Simulation summary

GGA-PBEsol predicts that a slab model of the (10-10) surface of YbAuSb (approx. thickness 8 Å, Cu instead of the outermost Au) has a mean NN distance of 2.696 Å, a vertical height h between the lowest and highest atoms of 6.760 Å and a shortest interatomic distance between a substituted site and the remainder of the film of 2.490 Å. HSE06 hybrid DFT gives Zr$_2$Pt$_2$GaBi in #122 a hole eff. mass (directional harmonic avg.) of 0.432 m0. r2SCAN meta-GGA gives the (100) surface of HfSbTe in Immm (7.7 Å film) a mean NN distance of 2.844 Å, a geometric slab thickness excluding atomic radii of 6.357 Å and a smallest interatomic separation of 2.726 Å. PET-MAD-S 1.6 (machine-learned potential) predicts that PdBiSe in P213 has a formation energy from the elements of -0.42 eV/atom. r2SCAN meta-GGA predicts that MgZn$_6$Ga$_2$ in #71 has a formation energy from the elements of 0.04 eV/atom. HSE06 hybrid DFT predicts that a neutral Mg-on-Al antisite defect in Mg$_4$La$_5$Al in #123 (vs. pure elements, 40 atoms/cell) (remark: doubtful: it includes the strain energy of another functional's geometry) has an energy of formation of 0.47 eV. r2SCAN meta-GGA gives As substituting for Ge in HfTi9Ge6 in P312 (1 in 12) a DOS within ~0.4 eV of E$_F$ of 0.694 states/eV per atom. MS1 predicts that Sb$_2$SeTe$_2$ in #2 (remark: doubtful: it includes the strain energy of another functional's geometry) has a formation energy from the elements of -0.14 eV/atom. r2SCAN meta-GGA predicts that the (100) facet of Mg$_2$CdZn$_2$Se$_5$ in #44 (4.1-Å-thick slab) has a surface energy per unit area of 0.37 J m-2. HSE06 hybrid DFT predicts that the (100) facet of BaYNO in #29 (7.1-Å-thick slab) has a surface energy per unit area of 0.82 J m-2. r2SCAN meta-GGA gives a neutral Ti vacancy in TiMoS2Se2 in P3m1 (24-atom cell) (remark: doubtful: the cell, or its vacuum, may be too small for this result) a DOS within ~0.4 eV of E$_F$ of 0.065 states/eV per atom. GGA-PBEsol gives the (11-20) facet of Co$_3$Ag$_2$Cu$_2$ in #160 (6.5-Å-thick slab) a mean NN distance of 2.423 Å, a geometric slab thickness excluding atomic radii of 5.791 Å and a smallest interatomic separation of 2.224 Å. r2SCAN meta-GGA predicts that Pt$_8$AgPd$_3$Ge$_4$ in #8 has a mean atomic volume of 15.4 A^3/atom. HSE06+D3(BJ) gives a neutral Si interstitial in ZnSiN2 in R3m (28-atom cell) a calculated widest band gap in the vicinity of the Fermi level of 2.284 eV and a calculated E$_{gap}$ (HOMO-LUMO) of 2.284 eV. MS-PBEl predicts that a neutral S vacancy (site 6 of 7) in a sheet of Nb2Mo3S7Se3 (30-atom cell, from the pure elements) (remark: doubtful: it includes the strain energy of another functional's geometry) has an energy of formation of 2.78 eV. GGA-PBEsol predicts that the (010) facet of LiSbS in #11 (19.6-Å-thick slab) has a WF of 4.27 eV. EAM (force field) predicts that the (001) surface of Co8Al in I4/mmm (3.5 Å film) has a surface energy per unit area of 2.00 J m-2. r2SCAN meta-GGA predicts that LaPtBi in #186 has a formation energy from the elements of -1.09 eV/atom. HSE06 hybrid DFT predicts that Cd on the Sc site (14-fold site) in Mg$_4$Sc$_3$Ag in #123 (1 out of 12) has a DOS within ~0.4 eV of E$_F$ of 0.558 states/eV per atom. r2SCAN meta-GGA gives In$_2$Ga$_2$Al$_2$P$_3$N$_3$ in #25 a DOS within ~0.4 eV of E$_F$ of 0.065 states/eV per atom and an E$_{mix}$ (ref. InGaAlN$_3$ and InGaAlP$_3$, both Pmm2) of 229.5 meV/atom. r2SCAN meta-GGA predicts that HgZn$_7$S$_7$Te in #6 has a formation energy from the elements of -0.81 eV/atom. rev-vdW-DF2 gives NiSe$_6$F$_2$ in #12 (remark: doubtful) a unit-cell parameter c of 4.163 Å. GGA-PBEsol gives InAl3P2Sb2 in C2 an isotropic aggregate V$_P$ of 5.172 km/s, a polycrystalline transverse sound velocity of 2.856 km/s and a Debye temperature derived from elastic moduli of 321.6 K. HSE06 hybrid DFT gives the (11-20) facet of PbAl$_2$ZrO$_6$ in #164 (5.2-Å-thick slab) a calculated bandgap of 2.91 eV.